DFT results

BEEF-vdW on rev-vdW-DF2 geometries gives an ordered monolayer of the amine C6H7N (R-NH2 → RNH2*, R = phenyl) on bare tetragonal SrTiO3(001), TiO2-ended (2.2 molecules per nm², 2 per cell) (remark: this kind of calculation missed its lab check; such changes were mostly too negative) a Φ_coated − Φ_uncoated (step in E_vac at zero band bending) of -1.27 eV.
optB88-vdW on rev-vdW-DF2 geometries predicts that an ordered monolayer of the phosphonic acid C12H24F3O3P (R-PO(OH)2 → RPO3H* + ½ H2, R = 12,12,12-trifluorododecyl) on clean TiN(100) (molecules packed at 3.2 per nm², 2 to a cell) (remark: this kind of calculation missed its lab check; such changes were mostly too negative; noisy by about 0.05 eV) has a Φ_coated − Φ_uncoated of 1.52 eV.
BEEF-vdW on rev-vdW-DF2 geometries predicts that an ordered monolayer of the alkene C8H3F5 (Si-H* + R-CH=CH2 → Si-CH2CH2R*, R = pentafluorophenyl) on H/Si(111) (1 ML, on-top sites) (molecules packed at 2.61 per nm², 1 to a cell) (remark: this kind of calculation missed its lab check; such changes were mostly too negative) has a Φ_coated − Φ_uncoated (step in E_vac at zero band bending) of 0.88 eV.
r2SCAN+rVV10 on rev-vdW-DF2 geometries gives an ordered monolayer of the alkyne C6H10 (R-C≡CH → RCC* + ½ H2, R = butyl) on bare RuAl(110) (5.32 molecules per nm², 2 per cell) (remark: this kind of calculation missed its lab check; r2SCAN+rVV10's magnetism here may be an artefact; such changes were mostly too negative) a Φ_coated − Φ_uncoated of -1.36 eV.
optB88-vdW on rev-vdW-DF2 geometries gives an ordered monolayer of the thiol C8H18S (R-SH → RS* + H*, R = octyl, H* on a surface anion) on clean RuO2(110) (molecules packed at 5.1 per nm², 2 to a cell) (remark: this kind of calculation missed its lab check; r2SCAN+rVV10's magnetism here may be an artefact; such changes were mostly too negative; noisy by about 0.05 eV; a packing that reacted further is lower, so the layer may not last; without spin, though the layer may be magnetic) a Φ_coated − Φ_uncoated of -2.13 eV.
rev-vdW-DF2 predicts that an ordered monolayer of the amine C6H7N (R-NH2 → RNH2*, R = phenyl) on bare Ir(111) surface (molecules packed at 3.93 per nm², 2 to a cell) (remark: this kind of calculation missed its lab check; such changes were mostly too negative) has a Φ_coated − Φ_uncoated of -2.65 eV.
BEEF-vdW on rev-vdW-DF2 geometries predicts that an ordered monolayer of the aminosilane C10H12F5NSi (O-H* + R-SiMe2(NMe2) → O-SiMe2R* + HNMe2, R = pentafluorophenyl) on hydroxylated α-quartz SiO2(0001) (9.7 geminal silanols/nm²) (molecules packed at 3.25 per nm², 2 to a cell) (remark: this kind of calculation missed its lab check; such changes were mostly too negative; includes a rearrangement of the surface) has a Φ_coated − Φ_uncoated (step in E_vac at zero band bending) of 0.12 eV.
rev-vdW-DF2 predicts that an ordered monolayer of the silanetriol C6H8O3Si (O-H* + R-Si(OH)3 → O-Si(OH)2R* + H2O, R = phenyl) on hydroxylated α-Al2O3(1-102), with 4.1 terminal OH and 4.1 bridging OH per nm² (4.11 molecules per nm², 2 per cell) (remark: this kind of calculation missed its lab check; such changes were mostly too negative; the silanes aren't cross-linked; protons moved, so the layer isn't quite the equation's product) has a Φ_coated − Φ_uncoated (step in E_vac at zero band bending) of -0.17 eV.
r2SCAN+rVV10 on rev-vdW-DF2 geometries gives an ordered monolayer of the phosphonic acid C18H39O3P (R-PO(OH)2 → RPO3* + H2, R = octadecyl) on bare Al(111) (4.84 molecules per nm², 1 per cell) (remark: this kind of calculation missed its lab check; such changes were mostly too negative; a thicker slab binds a little more weakly; the molecules pull a cation off the surface, and may etch it) a Φ_coated − Φ_uncoated of -1.88 eV.
optB88-vdW on rev-vdW-DF2 geometries gives an ordered monolayer of the carboxylic acid C5H10O2 (R-COOH → RCOO* + ½ H2, R = butyl) on bare Re(0001) (4.36 molecules per nm², 2 per cell) (remark: this kind of calculation missed its lab check; such changes were mostly too negative; noisy by about 0.05 eV) a Φ_coated − Φ_uncoated of -1.49 eV.
rev-vdW-DF2 gives an ordered monolayer of the alcohol C12H26O (R-OH → RO* + ½ H2, R = dodecyl) on bare Ag(111) surface (molecules packed at 3.97 per nm², 2 to a cell) (remark: this kind of calculation missed its lab check; such changes were mostly too negative) a Φ_coated − Φ_uncoated of -0.87 eV.
r2SCAN+rVV10 on rev-vdW-DF2 geometries gives an ordered monolayer of the silanetriol C12H28O3Si (O-H* + R-Si(OH)3 → O-Si(OH)2R* + H2O, R = dodecyl) on hydroxylated monoclinic HfO2(-111) with 2.3 terminal and 2.3 bridging OH per nm² (molecules packed at 4.58 per nm², 2 to a cell) (remark: this kind of calculation missed its lab check; such changes were mostly too negative; the silanes aren't cross-linked) a Φ_coated − Φ_uncoated (step in E_vac at zero band bending) of -0.01 eV.
r2SCAN+rVV10 on rev-vdW-DF2 geometries predicts that an ordered monolayer of the alcohol C4H10O (R-OH → RO* + ½ H2, R = butyl) on bare Mo(110) surface (molecules packed at 4.09 per nm², 2 to a cell) (remark: this kind of calculation missed its lab check; such changes were mostly too negative) has a Φ_coated − Φ_uncoated of -2.05 eV.
BEEF-vdW on rev-vdW-DF2 geometries predicts that an ordered monolayer of the amine C10H6F17N (R-NH2 → RNH2*, R = 1H,1H,2H,2H-perfluorodecyl) on bare Co(0001) surface (molecules packed at 2.72 per nm², 1 to a cell) (remark: this kind of calculation missed its lab check; such changes were mostly too negative) has a Φ_coated − Φ_uncoated of -1.01 eV.
r2SCAN+rVV10 on rev-vdW-DF2 geometries gives an ordered monolayer of the phosphonic acid C6H7O3P (R-PO(OH)2 → RPO3H* + ½ H2, R = phenyl) on clean ZrN(100) (molecules packed at 3.18 per nm², 1 to a cell) (remark: this kind of calculation missed its lab check; such changes were mostly too negative) a Φ_coated − Φ_uncoated of 0.13 eV.
BEEF-vdW on rev-vdW-DF2 geometries gives an ordered monolayer of the thiol C11H24S (R-SH → RS* + H*, R = undecyl, H* on a surface anion) on bare rutile SnO2(110) (molecules packed at 3.11 per nm², 2 to a cell) (remark: this kind of calculation missed its lab check; sensitive to the slab's thickness; such changes were mostly too negative) a Φ_coated − Φ_uncoated (step in E_vac at zero band bending) of -1.32 eV.
rev-vdW-DF2 gives an ordered monolayer of the phosphonic acid C6H7O3P (R-PO(OH)2 → RPO3H* + ½ H2, R = phenyl) on bare Cu(110) (3.72 molecules per nm², 1 per cell) (remark: this kind of calculation missed its lab check; such changes were mostly too negative; a thicker slab binds a little more weakly) a Φ_coated − Φ_uncoated of -1.07 eV.
optB88-vdW on rev-vdW-DF2 geometries predicts that an ordered monolayer of the alkene C6H12 (C-H* + R-CH=CH2 → C-CH2CH2R*, R = butyl) on diamond(111) with each outermost C atom bearing one H (molecules packed at 5.21 per nm², 2 to a cell) (remark: this kind of calculation missed its lab check; such changes were mostly too negative) has a Φ_coated − Φ_uncoated (step in E_vac at zero band bending) of -0.44 eV.
BEEF-vdW on rev-vdW-DF2 geometries gives an ordered monolayer of the thiol C11H22S (R-SH → RS* + H*, R = undec-10-enyl, H* on a surface anion) on bare wurtzite ZnO(10-10) (molecules packed at 3.98 per nm², 2 to a cell) (remark: this kind of calculation missed its lab check; such changes were mostly too negative) a Φ_coated − Φ_uncoated (step in E_vac at zero band bending) of -0.43 eV.
r2SCAN+rVV10 on rev-vdW-DF2 geometries gives an ordered monolayer of the silanetriol C7H10O3Si (O-H* + R-Si(OH)3 → O-Si(OH)2R* + H2O, R = benzyl) on OH-terminated 4H-SiC(0001), one OH per outermost Si atom (molecules packed at 4.07 per nm², 2 to a cell) (remark: this kind of calculation missed its lab check; on the hexagonally stacked one of this polytype's two terraces; such changes were mostly too negative; the silanes aren't cross-linked; the uncoated slab has two close forms, which differ in work function) a Φ_coated − Φ_uncoated (step in E_vac at zero band bending) of 1.11 eV.
rev-vdW-DF2 gives an ordered monolayer of the phosphonic acid C10H6F17O3P (R-PO(OH)2 → RPO3H* + H*, R = 1H,1H,2H,2H-perfluorodecyl, H* on a surface anion) on clean GaN(10-10) (molecules packed at 3.04 per nm², 1 to a cell) (remark: this kind of calculation missed its lab check; such changes were mostly too negative; protons moved, so the layer isn't quite the equation's product) a Φ_coated − Φ_uncoated (step in E_vac at zero band bending) of 2.31 eV.
rev-vdW-DF2 predicts that an ordered monolayer of the phosphonic acid C6H6F9O3P (R-PO(OH)2 → RPO3H* + H*, R = 1H,1H,2H,2H-perfluorohexyl, H* on a surface anion) on bare monoclinic WO3(001) substrate (molecules packed at 3.69 per nm², 2 to a cell) (remark: this kind of calculation missed its lab check; such changes were mostly too negative; protons moved, so the layer isn't quite the equation's product) has a Φ_coated − Φ_uncoated (step in E_vac at zero band bending) of -0.31 eV.
rev-vdW-DF2 predicts that an ordered monolayer of the thiol C7H8S (R-SH → RS* + ½ H2, R = benzyl) on bare Rh(111) surface (molecules packed at 4.02 per nm², 2 to a cell) (remark: this kind of calculation missed its lab check; such changes were mostly too negative) has a Φ_coated − Φ_uncoated of -1.58 eV.
r2SCAN+rVV10 on rev-vdW-DF2 geometries gives an ordered monolayer of the amine C12H27N (R-NH2 → RNH2*, R = dodecyl) on clean β-Ga2O3 (010) surface (molecules packed at 1.46 per nm², 1 to a cell) (remark: this kind of calculation missed its lab check; such changes were mostly too negative) a Φ_coated − Φ_uncoated (step in E_vac at zero band bending) of -0.91 eV.